First-principles data

SiH2I2 adsorbed on bare amorphous InGaZnO4 (coverage 0.86 per nm², intact) was studied in r²SCAN+rVV10 (remark: one small patch, and a learned potential made the glass; at best metastable, as a reacted form is lower in r2SCAN+rVV10), where its shortest I(adsorbate)-In(surface) bond length equals 3.16 Å, its shortest I(adsorbate)-Ga(surface) bond length equals 2.87 Å, its shortest H(adsorbate)-Zn(surface) bond length equals 1.69 Å, its shortest Si(adsorbate)-O(surface) bond length equals 1.67 Å, its maximum adsorption-induced I–Si bond length change equals 0.240 Å and its maximum adsorption-induced Si–H bond length change equals 0.169 Å.